First-principles data

BaTa₃O₈ (C2/m), using the BaV₃O₈ cell parameters / HSE06 / DOS within ~0.4 eV of EF 0.176 states/eV per atom
PdAgCuO₄ (Imma) / r2SCAN / DOS within ~0.4 eV of EF 0.434 states/eV per atom
SrPtPb (P2₁3) / PBEsol / DOS within ~0.4 eV of EF 0.525 states/eV per atom
Ir₃Cd₇ (Im3̄m) / LDA / DOS within ~0.4 eV of EF 0.493 states/eV per atom
Ni5Cu3In4 (P3m1), on the lattice of Ni5Ag3In4 / r2SCAN / DOS within ~0.4 eV of EF 0.626 states/eV per atom
WCrSe6 (P4/nmm) / LAK / DOS within ~0.4 eV of EF 0.685 states/eV per atom / near-EF spin polarization 59.77 % / largest on-site spin moment 2.352 Bohr magnetons
Hf4TiSe8Te2 (P3m1) / HSE06 / DOS within ~0.4 eV of EF 0.174 states/eV per atom
MnPtCu₂ (I4/mmm), magnetic ordering: 120° spiral / PBEsol / DOS within ~0.4 eV of EF 0.494 states/eV per atom / largest on-site spin moment 3.611 Bohr magnetons / relative total energy (ferromagnetic start = 0) 93.49 meV per Mn atom
Ga₆S₂Se₂Te₅ (C2/m) / r2SCAN+D3(BJ) / DOS within ~0.4 eV of EF 0.166 states/eV per atom
In6PBi2Sb3 (Cm), +3% uniaxial strain along [001] / PBEsol / DOS within ~0.4 eV of EF 0.104 states/eV per atom / E_strained − E_unstrained 4.255 meV atom⁻¹ / axial stress under uniaxial loading (tensile positive) 1.410 GPa
CuSn₂O₃ (P4mm) / rev-vdW-DF2 / DOS within ~0.4 eV of EF 0.294 states/eV per atom
W₃MoGe₂Si₆ (Pm) / AM05 / DOS within ~0.4 eV of EF 0.156 states/eV per atom
NbSi₇C₃Ge₅ (R3m) / HSE06 / DOS within ~0.4 eV of EF 0.136 states/eV per atom
Au₃Zn₈ (C2/m) / PBEsol / DOS within ~0.4 eV of EF 0.217 states/eV per atom
V4MoSi3C8 (P3m1) / HSE06 / DOS within ~0.4 eV of EF 0.324 states/eV per atom
TaMo₁₅ (Pm3̄m), (001)-plane biaxial strain: +1% / HSE12 / DOS within ~0.4 eV of EF 0.400 states/eV per atom / average in-plane stress (tensile positive) 5.734 GPa